DFT results

r²SCAN gives La8Ge5Sb in I-4 an average Bader charge of La of 1.39 e, an average Bader charge of Ge of -1.88 e and an average Bader charge of Sb of -1.69 e.
r²SCAN predicts that Ba2IrCuGa6 in R-3m has an average Bader charge of Ba of 1.22 e, an average Bader charge of Ir of -1.34 e, an average Bader charge of Cu of -0.47 e and an average Bader charge of Ga of -0.11 e.
r2SCAN+rVV10 gives C15H17N5O2 in P-1 an average Bader charge of C of 0.37 e, an average Bader charge of H of 0.05 e, an average Bader charge of O of -1.20 e and an average Bader charge of N of -0.82 e.
r2SCAN+U predicts that NiCr2V3(PO4)6 in P1 has an average Bader charge of Ni of 1.46 e, an average Bader charge of Cr of 1.99 e, an average Bader charge of V of 2.14 e, an average Bader charge of P of 3.90 e and an average Bader charge of O of -1.47 e.
r2SCAN+rVV10 gives Sn3PSe2 in I4/mmm an average Bader charge of Sn of 0.90 e, an average Bader charge of P of -0.95 e and an average Bader charge of Se of -0.88 e.
r²SCAN predicts that Ba2Ga5Ge in Cmcm has an average Bader charge of Ba of 1.22 e, an average Bader charge of Ga of -0.30 e and an average Bader charge of Ge of -0.96 e.
r²SCAN gives Ca2AuZnSn2 in P-6m2 an average Bader charge of Ca of 1.41 e, an average Bader charge of Au of -1.21 e, an average Bader charge of Zn of -0.26 e and an average Bader charge of Sn of -0.68 e.
r²SCAN gives CaMgPt2Al in I-4m2 an average Bader charge of Ca of 1.46 e, an average Bader charge of Mg of 1.58 e, an average Bader charge of Pt of -2.38 e and an average Bader charge of Al of 1.74 e.
r²SCAN predicts that Ba2TcF8 in C2/m has an average Bader charge of Ba of 1.75 e, an average Bader charge of Tc of 2.44 e and an average Bader charge of F of -0.74 e.
r²SCAN predicts that Mn2VSn in Fm-3m has an average Bader charge of Mn of 0.11 e, an average Bader charge of V of 0.55 e and an average Bader charge of Sn of -0.76 e.
r²SCAN predicts that RbRuF6 in R-3m has an average Bader charge of Rb of 0.95 e, an average Bader charge of Ru of 2.54 e and an average Bader charge of F of -0.58 e.
r²SCAN predicts that La7Co4InGe12 in P4/m has an average Bader charge of La of 1.41 e, an average Bader charge of Co of -0.33 e, an average Bader charge of In of -0.47 e and an average Bader charge of Ge of -0.67 e.
r²SCAN predicts that CaCdP2O7 in P-1 has an average Bader charge of Ca of 1.69 e, an average Bader charge of Cd of 1.44 e, an average Bader charge of P of 3.87 e and an average Bader charge of O of -1.55 e.
r2SCAN+U gives LiAc2CoO6 in I4/mmm an average Bader charge of Li of 0.90 e, an average Bader charge of Co of 1.77 e, an average Bader charge of Ac of 2.30 e and an average Bader charge of O of -1.21 e.
r²SCAN gives Mn2Fe5AlB2 in P4/mbm an average Bader charge of Mn of 0.72 e, an average Bader charge of Fe of -0.40 e, an average Bader charge of Al of 1.82 e and an average Bader charge of B of -0.63 e.
r²SCAN gives Sr2NiHfS5 in Cmc21 an average Bader charge of Sr of 1.55 e, an average Bader charge of Ni of 0.74 e, an average Bader charge of Hf of 2.25 e and an average Bader charge of S of -1.22 e.
r²SCAN gives FeNi4Ru in P-1 an average Bader charge of Fe of 0.49 e, an average Bader charge of Ni of -0.08 e and an average Bader charge of Ru of -0.15 e.
r²SCAN predicts that Mg2InN in R-3m has an average Bader charge of Mg of 1.64 e, an average Bader charge of In of -0.77 e and an average Bader charge of N of -2.51 e.
r²SCAN gives CaIrZnGe2 in I-4m2 an average Bader charge of Ca of 1.41 e, an average Bader charge of Ir of -1.07 e, an average Bader charge of Zn of 0.33 e and an average Bader charge of Ge of -0.33 e.
r²SCAN predicts that Pt9Zn2Ga in P4/mmm has an average Bader charge of Pt of -0.29 e, an average Bader charge of Zn of 0.81 e and an average Bader charge of Ga of 1.01 e.
r²SCAN gives Ti6Mn5In in Immm an average Bader charge of Ti of 0.99 e, an average Bader charge of Mn of -0.97 e and an average Bader charge of In of -1.11 e.
r²SCAN predicts that Y3Zr3TaN8 in R-3m has an average Bader charge of Y of 1.90 e, an average Bader charge of Zr of 2.21 e, an average Bader charge of Ta of 2.51 e and an average Bader charge of N of -1.86 e.
r²SCAN gives CaAl2S4 in Pnma an average Bader charge of Ca of 1.55 e, an average Bader charge of Al of 2.36 e and an average Bader charge of S of -1.56 e.
r2SCAN+rVV10 predicts that Cu3SeI in P1 has an average Bader charge of Cu of 0.30 e, an average Bader charge of Se of -0.56 e and an average Bader charge of I of -0.33 e.
r²SCAN gives Pb6AmF15 in R3m an average Bader charge of Pb of 1.62 e, an average Bader charge of Am of 2.36 e and an average Bader charge of F of -0.81 e.
r²SCAN gives Ba2ZnO2F2 in I4/mmm an average Bader charge of Ba of 1.60 e, an average Bader charge of Zn of 1.30 e, an average Bader charge of O of -1.38 e and an average Bader charge of F of -0.87 e.
r²SCAN gives TiNb2S4 in C2/m an average Bader charge of Ti of 1.63 e, an average Bader charge of Nb of 1.43 e and an average Bader charge of S of -1.12 e.
r²SCAN predicts that CoTi3Te6 in R-3 has an average Bader charge of Co of 0.41 e, an average Bader charge of Ti of 1.46 e and an average Bader charge of Te of -0.80 e.
r²SCAN predicts that Na6CdGe2 in C2/m has an average Bader charge of Na of 0.75 e, an average Bader charge of Cd of -0.62 e and an average Bader charge of Ge of -1.95 e.
r²SCAN predicts that Y2PtGeSi in C2/m has an average Bader charge of Y of 1.66 e, an average Bader charge of Pt of -1.74 e, an average Bader charge of Ge of -1.41 e and an average Bader charge of Si of -0.17 e.
r²SCAN gives Zn2Ga6Sn in P4/mmm an average Bader charge of Zn of -0.05 e, an average Bader charge of Ga of -0.01 e and an average Bader charge of Sn of 0.17 e.
r2SCAN+rVV10 gives Cs3SnTe3 in C2/c an average Bader charge of Cs of 0.77 e, an average Bader charge of Sn of 0.60 e and an average Bader charge of Te of -0.97 e.